Task: estimate the r2SCAN result for Pb<sub>7</sub>S<sub>2</sub>Se<sub>2</sub>Te<sub>3</sub> (No. 2).
Answer: lattice parameter a 4.422 Å, lattice parameter b 9.981 Å and lattice parameter c 10.83 Å

Task: estimate the r2SCAN result for manganese at the cadmium position (Mn<sub>Cd</sub>) (site 2 of 3) in ordered Cd<sub>0.75</sub>Hg<sub>0.25</sub>S (No. 6) (1 in every 12 substituted).
Answer: lattice parameter a 6.768 Å, lattice parameter b 4.160 Å, lattice parameter c 7.195 Å, average of the 4 shortest interatomic distances from the doping site 2.430 Å and ΔV<sub>atom</sub>/V<sub>atom</sub> -0.935 %

Task: estimate the r²SCAN+D3(BJ) result for At2Br (C2).
Answer: lattice parameter a 7.568 Å, lattice parameter b 4.799 Å, lattice parameter c 14.23 Å, mass per unit volume 6.456 g/cm3, average nearest-neighbor distance 2.858 Å and conventional-cell β 95.73 deg

Q: What does r2SCAN give for Li substituting for Te in α-TeO2 (P41212) (6.25% Li)?
A: The lattice parameter a is 4.847 Å, the lattice parameter c is 7.431 Å, the average of the 4 shortest interatomic distances from the doping site is 2.110 Å and the ΔV<sub>atom</sub>/V<sub>atom</sub> is -3.431 %.